First-principles data

When MoIrSi (F-43m) is calculated with DFT-PBE (remark: without LO-TO splitting), the maximum zone-center phonon frequency (no LO-TO splitting) is 284 cm⁻¹.